According to DFT (r2SCAN), Ga on As's site at the Ga core of the 90° Shockley partial in As1 Ga1 (space group F4̄3m) (Burgers vector 1/6⟨112⟩, line along ⟨110⟩, glide plane (111), core structure: glide set, with the double-period reconstruction, one defect per 16.0 Å of line) has a distance from Ga to its nearest atom (in the bulk, charge -1) of 2.38 Å, a Löwdin charge of Ga (in the bulk, charge -1) of -0.25 e and a Hirshfeld moment of Ga (in the bulk, charge -1) of 0.20 μB.